DFT results

r2SCAN meta-GGA predicts that Na3HfV2Se6 [C2/m] has a mean Bader charge on sodium atoms of 0.85 e, a mean Bader charge on hafnium atoms of 2.13 e, a mean Bader charge on vanadium atoms of 1.36 e and a mean Bader charge on selenium atoms of -1.24 e.

r²SCAN+rVV10 predicts that C₆H₆AgN₃O₅ [P-1, No. 2] has an E above hull of 344 meV atom⁻¹, a cohesive energy of 4.74 eV per atom and a ρ_calc of 2.59 g/cc.

r2SCAN meta-GGA predicts that Sc6GaSb2 [P-62m] has a net spin moment with SOC of 5.91 μB per formula unit.

r2SCAN meta-GGA predicts that Zr₆C₃O₂ [C2/m, No. 12] has an O-site Vzz of -0.51 ×10²¹ V/m², a (Vxx − Vyy)/Vzz at the O site of 0.29, an unsigned quadrupole coupling constant (QCC) of O of 0.316 MHz and a highest O NQR frequency of 0.093 MHz.

r²SCAN+SOC gives NiNa₂H₄ [I4/mmm, No. 139] a VB spin splitting of 0.00 meV, a valence-band spin-splitting strength αv of 0.00 eV Å, a conduction-band spin splitting Δc of 0.00 meV and a spin-splitting parameter α of the conduction band of 0.00 eV Å.

r2SCAN meta-GGA predicts that Nd2Ti2O5S2 [I4/mmm] has an n-type DOS effective mass of 2.1 m0, a Nc at 300 K of 7.4e+19 cm^-3, an energy distance from the lowest conduction band to the next of 0.02 eV, a valence-band hole effective mass of 0.70 m0, a hole DOS effective mass of 2.4 m0 and an effective density of states in the valence band at 300 K of 9.4e+19 cm^-3.

r2SCAN meta-GGA predicts that Pt₂Pd₅Ni₂ [C2/m, No. 12] has a shortest Ni–Pd bond length of 2.67 Å, a shortest Ni–Pt bond length of 2.68 Å, a minimum Pd–Pd interatomic distance of 2.70 Å and a shortest Pd–Pt bond length of 2.70 Å.

r2SCAN meta-GGA gives Na2LiZnCl5 [Cmc21] an E above hull of 51 meV atom⁻¹, a cohesive energy of 3.12 eV per atom and a ρ_calc of 2.52 g/cc.